* BiSbSeTe2 [R3m], sheet, 1 layer: PBEsol+D3(BJ) hole mass (harmonic mean over directions) 0.274 m_e
* Sn3V2O8 [C2]: LDA+U hole mass (harmonic mean over directions) 1.199 m_e